Computed values

formula	case	theory	remark	free-surface segregation energy from a substitutional site in bulk Rh (negative if bound) (solute on the Rh fracture surface) [eV]
Ni at the coincidence interface of Rh(111) with N-terminated WC-type TaN(0001)	one solute atom per 1.00 nm², matched at 16:13 surface cells, rotated by 13.9°, TaN strained by 1.5% and 1.5%	r2SCAN meta-GGA	not checked against measurements; an idealized interface, with no sites tried inside the TaN; the host has moments that may be an artifact; the fracture surfaces are metastable	-0.20
Ta segregated to the coincidence interface between Rh(111) and N-terminated wurtzite AlN(000-1)	one solute atom per 0.75 nm², matched at 4:3 surface cells, rotated by 30°, AlN strained by -0.1% and -0.1%	r2SCAN meta-GGA	not checked against measurements; an idealized interface, with no sites tried inside the AlN	-0.41
F at the coincidence interface of Rh(111) with O-terminated α-quartz SiO2(0001)	one solute atom per 0.81 nm², matched at 13:4 surface cells, rotated by 13.9°, SiO2 strained by -1.5% and -1.5%	r2SCAN meta-GGA	not checked against measurements; an idealized interface, with no sites tried inside the SiO2; a lower, rearranged form isn't counted; the host has moments that may be an artifact; the fracture surfaces are metastable; the bare oxygen-rich face may have a lower form	-4.23
Ge at the Rh/β-Si3N4 coincidence phase boundary, (111) plane of Rh against (0001) plane of β-Si3N4	one solute atom per 1.56 nm², matched at 25:3 surface cells, rotated by 30°, Si3N4 strained by 2% and 2%	r2SCAN meta-GGA	not checked against measurements; an idealized interface, with no sites tried inside the Si3N4; the host has moments that may be an artifact; the fracture surfaces are metastable	-0.97